Computed values

At the MACE-MPA-0 (machine-learned potential) level, Zr4GaCo (I422) (remark: doubtful: the cell and its end members may not have kept one structure) shows an enthalpy of mixing ΔH_mix from the I4/mcm end members Zr2Co and Zr2Ga of 40.21 meV atom⁻¹.